First-principles data

gas-phase dissociation WCl5(NEt2) → WCl4(NEt2) + Cl | ωB97M-V//ωB97X-D3(BJ) (remark: not checked against measurements) | BDE at 0 K 1.92 eV
gas-phase dissociation TaO(OH)(OtBu)2 → TaO(OtBu)2 + OH | r2SCAN-D4//ωB97X-D3(BJ) (remark: not checked against measurements) | BDE at 0 K 5.43 eV
gas-phase dissociation P(NHMe)3 → P(NHMe)2 + NHMe | ωB97M-V//ωB97X-D3(BJ) (remark: not checked against measurements) | BDE at 0 K 3.30 eV